Calculated properties

Compound; Space group; System; Theory; net magnetic moment μ [μB per atom]
CoCu5; P4/mmm, tetragonal; +2.25% strain along [001], no Poisson relaxation; DFT (PBEsol); 0.27